{"compound": "Si–O cleavage reaction Si(OSiH₃)₂(CH₃)–OSiH₃ + HF₂⁻ + NH₄⁺ in water (cluster model of low-κ OSG)", "system": "3 extra explicit H2O, [preassociated etchant] = 1 M, associative mechanism", "method": "r2SCAN-D4/SMD//B3LYP-D4", "remark": "this method missed its lab check", "free energy of the pre-reaction complex with respect to the isolated reactants at 25 °C [kJ mol⁻¹]": 28.9, "free energy of the adduct intermediate relative to the isolated reactants at 25 °C [kJ mol⁻¹]": 55.4, "product-complex free energy at 25 °C, referenced to the free reactants [kJ mol⁻¹]": 32.1}